First-principles data

* TeO3 (space group Pnna): HSE (remark: doubtful: it includes the strain energy of another functional's geometry) relative energy E_rel (reference: R-3c structure) 28.40 meV/atom
* Lu2Se3 (space group P-3m1): r²SCAN relative energy E_rel (reference: R-3c structure) 49.68 meV/atom